With DFT-r2SCAN, we obtain for a Ga atom (bonded to 4 O; 2.51 Å from the defect) at interstitial H (charge +1; as a hydroxyl; nearest metals Ga at 2.5 Å, Ga at 2.5 Å, Zn at 2.6 Å, In at 2.9 Å and In at 3.2 Å) in low-density amorphous InGaZnO4 (4.75 g/cm³) (remark: such values missed their lab check; a learned potential made the glass; the structure isn't a minimum in HSE06) a quadrupole coupling C_Q of ⁷¹Ga of 16.1 MHz and a field-gradient asymmetry η of 0.62.